First-principles data

compound  case  theory  remark  result
amorphous TiO2  reaction Ti-O + HCl → Ti-Cl + H-O of one molecule with one Ti-O bond, at one 1.92 Å bond picked as typical, with the attacked Ti bonded to 6 O, and the leaving O to 3 Ti at angles of 102° and 160° to the bond  r2SCAN+rVV10  this method missed its lab check on reaction energies; a learned potential made the glass; other bonds change too; the search is unsure in glasses with a metal; the molecule splits at another bond first; the attacked bond doesn't fully break  reaction energy (from the free gas and the empty glass, negative if favourable) 1.13 eV
β-Si3N4(0001) with 6.0 NH2 and 6.0 NH per nm²  etch step (*N)2(*NH)Si(NH2) + HCl(g) → (*N)2(*NH)SiCl + NH3(g) (HCl replacing NH2), 1.50 nm² cell  rev-vdW-DF2//r2SCAN+rVV10  not checked against measurements  reaction energy (from the separated reactants to the separated products) -0.43 eV; reaction energy (from the separated reactants to the adsorbed products, before desorption) -0.67 eV; desorption energy of the gaseous product 0.24 eV
a-HfSiO4  reaction Hf-O + H2S → Hf-SH + H-O of one molecule with one Hf-O bond, at one 2.06 Å bond picked as typical, with the attacked Hf bonded to 6 O, and the leaving O to 3 Hf at angles of 111° and 115° to the bond  r2SCAN+rVV10  this method missed its lab check on reaction energies; a learned potential made the glass; other bonds change too; the search is unsure in glasses with a metal; the attacked bond doesn't fully break  reaction energy (from the free gas and the empty glass, negative if favourable) 0.91 eV
a-Ta3N5  reaction Ta-N + H2 → Ta-H + H-N of one molecule with one Ta-N bond, at one 2.2 Å bond picked for a low transition state, with the attacked Ta bonded to 6 N, and the leaving N to 4 Ta at angles of 96°, 98° and 160° to the bond  r2SCAN+rVV10  this method missed its lab check on reaction energies; a learned potential made the glass; other bonds change too; the search is unsure in glasses with a metal; the attacked bond doesn't fully break  reaction energy (from the free gas and the empty glass, negative if favourable) -0.09 eV
amorphous SiOₓ with x = 1.75 (modelled as Si40O70)  reaction Si-Si + NH3 → Si-NH2 + H-Si of one molecule with one Si-Si bond, lowest found in a search over such bonds  PBE0-D3(BJ) on r2SCAN+rVV10 geometries  the same calculation in r2SCAN+rVV10 missed its lab check on reaction energies; the glass is a bond-switching model  reaction energy (from the free gas and the empty glass, negative if favourable) -0.83 eV
decomposition of surface-bound CHCO to surface-bound CHC and oxygen adatom on Ir(100)  -  rev-vdW-DF2  not checked against measurements  reaction energy (each species adsorbed separately) -0.01 eV
reaction Ti(cyclo[CCHCHCHCH])Cl3* → TiCl3* + cyclo[CCHCHCHCH]* on Si-terminated C49-TiSi2(021) (axes a < c < b)  -  optB88-vdW//rev-vdW-DF2  this method puts whole depositions too far uphill; the surface itself rearranges  reaction energy (each species adsorbed separately) 0.22 eV
the reaction CH3C(CH)CH2* → CH3CCH2* + CH* on Al/Cu-terminated η2-CuAl(001) (axes b < c < a)  -  rev-vdW-DF2  not checked against measurements  reaction energy (each species adsorbed separately) 0.86 eV